When Mg3Cu3P4 (P-43m) is calculated with PET-OMat-S (machine-learned potential), the formation energy is -0.19 eV per atom.

When hexagonal tungsten carbide (P-6m2) is calculated with BEEF-vdW, the formation energy is -0.18 eV per atom. When it is measured, the formation enthalpy is -38.09 kJ/mol (298 K).

We ran DFT (r2SCAN) on GeSi2Sn3 (C222_1) and found that its formation energy is 0.11 eV per atom.

We ran DFT-PBEsol on BeCu2SnSe4 (Aem2) (remark: doubtful: it relaxed to a cell whose proportions differ from the given one's by over 8%) and found that its formation energy is -0.33 eV per atom.

When AgAuCu4Sn2 (Pmm2) is calculated with PET-OMat-S (machine-learned potential), the formation energy is 0.00 eV per atom.

When Mg4TaAg5 (P4/mmm) is calculated with hybrid DFT (HSE06) (remark: doubtful: it includes the strain energy of another functional's geometry), the formation energy is -0.05 eV per atom.

We ran DFT (r2SCAN) on C5Si3TiV (P3m1) and found that its formation energy is -0.23 eV per atom.

When GePb3Se4 (C2/m) is calculated with PET-MAD-S 1.6 (machine-learned potential) (remark: doubtful: it includes the strain energy of another functional's geometry), the formation energy is -0.39 eV per atom.

We ran DFT-PBEsol on Ag2CaLi2P2 (R-3m) and found that its formation energy is -0.64 eV per atom.

We ran DFT (r2SCAN) on AuIn5Sc (P4/mmm) and found that its formation energy is -0.28 eV per atom.

When CsKPdSi2 (P-6m2) is calculated with DFT-PBEsol, the formation energy is 0.04 eV per atom.

When ordered ScAs0.5Sb0.5 (P6_3/mmc) is calculated with hybrid DFT (HSE06) (remark: doubtful: it includes the strain energy of another functional's geometry), the formation energy is -1.37 eV per atom.

We ran MACE-MPA-0 (machine-learned potential) on Cu3Cd2AsO6 (C2/m) and found that its formation energy is -1.01 eV per atom.

When InSc2Se (R3m) is calculated with optB88-vdW, the formation energy is -1.01 eV per atom.

We ran SevenNet-l3i5 (machine-learned potential) on Tl2SnBr6 (Fm-3m) and found that its formation energy is -0.87 eV per atom.

We ran DFT (LDA) on CaGeHg (P4/nmm) and found that its formation energy is -0.50 eV per atom.